## scandium copper gallium oxide ScCu2GaO4 (P-3m1, no. 164), Hg_{Ga} center, substituted fraction x = 1/4
GGA-PBEsol results
total spin moment ms of the cell: 0.998 μB
max. atomic spin moment ms: 0.087 μB

## NiCO3 (R-3c, no. 167), neutral H_{i} center, supercell of 40 atoms
r2SCAN meta-GGA results
remark: doubtful
total spin moment ms of the cell: 0.024 μB
max. atomic spin moment ms: 1.634 μB

## W2S3Se (Pmm2, no. 25), Sb_{W} center (site 1 of 4), 12.5% Sb-doped
HSE06 hybrid DFT results
remark: doubtful
total spin moment ms of the cell: 0.500 μB
max. atomic spin moment ms: 0.121 μB

## Sr2TiSnO6 (I4/m), Bi substituting for Ti, 1 in 4
GGA-PBE results
total spin moment ms of the cell: 1 μB
max. atomic spin moment ms: 0.183 μB